compound & space group & case & functional & remark & result \\
\hline
Pr2(HPO3)3·H2O & P21/c & interstitial O & r2SCAN with HSE06 band edges & 4f levels left out & donor level (+/0) above E_v 1.11 eV; donor level (+/0) below E_c 6.32 eV; acceptor level (0/-) above E_v 3.06 eV; acceptor level (0/-) below E_c 4.36 eV; double acceptor level (-/2-) above E_v 4.05 eV; double acceptor level (-/2-) below E_c 3.37 eV \\
hafnium orthosilicate (HfSiO₄) & I4₁/amd & phosphorus–hydrogen defect pair (P(Si)–Hᵢ) & hybrid DFT (HSE06) & - & transition level (2+/0) above E_v 4.23 eV; transition level (2+/0) below E_c 3.01 eV; transition level (0/2-) above E_v 6.00 eV; transition level (0/2-) below E_c 1.24 eV \\
sulvanite-type Cu3VTe4 & P-43m & interstitial V & r2SCAN+rVV10 with HSE06 band edges & further charges may be stable & double donor level (2+/+) above E_v 0.18 eV; double donor level (2+/+) below E_c 0.92 eV; donor level (+/0) above E_v 0.60 eV; donor level (+/0) below E_c 0.50 eV; acceptor level (0/-) above E_v 0.82 eV; acceptor level (0/-) below E_c 0.28 eV \\
I₃O₉Tl₂ & P1̄ & nitrogen at the oxygen position, lattice site 2i, frac. coords [0.47, 0.62, 0.81] & r2SCAN with HSE06 band edges & further charges may be stable & triple donor level (3+/2+) above E_v 0.46 eV; triple donor level (3+/2+) below E_c 2.50 eV; transition level (2+/-) above E_v 1.63 eV; transition level (2+/-) below E_c 1.33 eV \\
AgAlMg₂Te₄ & I4̄2m & fluorine at the tellurium position & hybrid DFT (HSE06) & - & transition level (+/-) above E_v 1.55 eV; transition level (+/-) below E_c 1.13 eV \\
ordered Sr₀.₂Ca₀.₈O & C2/m & chlorine at the oxygen position, direct coordinates 0 0 0.5, Wyckoff symbol 2c & hybrid DFT (HSE06) & further charges may be stable & donor level (+/0) above E_v 5.13 eV; donor level (+/0) below E_c 0.03 eV \\
As₂CsSe₃ & Pnma & hydrogen in an interstitial position & r2SCAN+rVV10 with HSE06 band edges & - & transition level (+/-) above E_v 0.92 eV; transition level (+/-) below E_c 1.15 eV \\
4H-silicon carbide & - & beryllium–fluorine defect pair (Be(Si)–Fᵢ) & DFT (r2SCAN) & the host may rearrange around Be_Si–F_i(+1); Be_Si–F_i can rearrange into a lower defect & donor level (+/0) above E_v -0.14 eV \\
CaHfO₇Ti₂ & P1̄ & niobium at the hafnium position, lattice site 2i, frac. coords [0.5, 0.76, 0.97] & r2SCAN with HSE06 band edges & - & donor level (+/0) above E_v 3.92 eV; donor level (+/0) below E_c 0.71 eV \\
Sr3AlSb3 & Cmce & Co on Al's site & r2SCAN+rVV10 with HSE06 band edges & - & donor level (+/0) above E_v 0.01 eV; donor level (+/0) below E_c 1.02 eV; acceptor level (0/-) above E_v 0.39 eV; acceptor level (0/-) below E_c 0.64 eV \\
monoclinic zirconium dioxide & P2₁/c & magnesium–nitrogen defect pair (Mg(Zr)–N(O)) & PBE0 & - & triple donor level (3+/2+) above E_v 1.79 eV; double donor level (2+/+) above E_v 2.52 eV; donor level (+/0) above E_v 2.75 eV; transition level (0/3-) above E_v 2.91 eV \\
ordered Sr₀.₅Ca₁.₅Ge & Pmc2₁ & calcium interstitial & r2SCAN with HSE06 band edges & further charges may be stable & double donor level (2+/+) above E_v 0.79 eV; double donor level (2+/+) below E_c 0.02 eV; donor level (+/0) above E_v 0.81 eV; donor level (+/0) below E_c 0.01 eV \\
K-phase NO₂SiY & C2/c & phosphorus at the silicon position, on the 8f position with (x, y, z) = (0.08, 0.17, 0.63) & hybrid DFT (HSE06) & By its imaginary polar vibration the perfect crystal would distort at 0 K, and these numbers are for the undistorted form & transition level (+/-) above E_v 4.44 eV; transition level (+/-) below E_c 1.33 eV \\
monoclinic bismuth titanate & - & antisite bismuth on the titanium sublattice, 2a site at (0.83, 0.25, 0.49) & DD-RSH-CAM & - & transition level (+/-) above E_v 2.10 eV; transition level (+/-) below E_c 2.30 eV \\
AsBaFMg & P4/nmm & antisite fluorine on the arsenic sublattice & r2SCAN with HSE06 band edges & further charges may be stable & double donor level (2+/+) above E_v 0.93 eV; double donor level (2+/+) below E_c 1.27 eV; donor level (+/0) above E_v 1.47 eV; donor level (+/0) below E_c 0.73 eV \\
lanthanum zirconate (La₂Zr₂O₇) & Fd3̄m & niobium at the zirconium position & DD-RSH-CAM & - & donor level (+/0) above E_v 4.75 eV; donor level (+/0) below E_c 1.97 eV; triple acceptor level (2-/3-) above E_v 6.13 eV; triple acceptor level (2-/3-) below E_c 0.59 eV \\
ordered Hf₀.₅Zr₀.₅O₂ & Pc & strontium–hydrogen defect pair (Sr(Hf)–Hᵢ), ordered alloy phase & PBE0 & - & transition level (-/3-) above E_v 4.44 eV \\
As2Se2S & C2/m & As vacancy, site 4i at 0.11 0 0.42 & hybrid DFT (HSE06) & further charges may be stable & transition level (+/3-) above E_v 0.59 eV; transition level (+/3-) below E_c 0.52 eV \\
boron disulfide (BS₂) & P2₁/c & arsenic at the sulfur position, Wyckoff 4e, x = 0.39, y = 0.74, z = 0.78 & r2SCAN+rVV10 with HSE06 band edges & - & donor level (+/0) above E_v 0.53 eV; donor level (+/0) below E_c 2.74 eV; acceptor level (0/-) above E_v 2.14 eV; acceptor level (0/-) below E_c 1.13 eV \\
ordered WSe₀.₅S₁.₅ & Pm & fluorine at the selenium position & DD-RSH-CAM & - & donor level (+/0) above E_v 0.77 eV; donor level (+/0) below E_c 0.79 eV; acceptor level (0/-) above E_v 1.40 eV; acceptor level (0/-) below E_c 0.16 eV \\
Ca₅MgTe₆ & C2/m & iodine at the tellurium position, lattice site 4i, frac. coords [0.26, 0, 0.74] & r2SCAN+rVV10 with HSE06 band edges & - & donor level (+/0) above E_v 2.35 eV; donor level (+/0) below E_c 0.03 eV \\
Ag₆O₂₀Te₄W₃ & C2/c & nitrogen at the oxygen position, on the 8f position with (x, y, z) = (0.23, 0.41, 0.45) & DD-RSH-CAM & - & transition level (+/-) above E_v 1.52 eV; transition level (+/-) below E_c 3.47 eV \\
yttrium metaborate (YB₃O₆) & Ibam & missing yttrium atom & r2SCAN with HSE06 band edges & - & triple acceptor level (2-/3-) above E_v 2.83 eV; triple acceptor level (2-/3-) below E_c 4.09 eV \\
KNa2O(OH) & I4mm & Na vacancy & hybrid DFT (HSE06) & further charges may be stable & acceptor level (0/-) above E_v 0.78 eV; acceptor level (0/-) below E_c 3.06 eV \\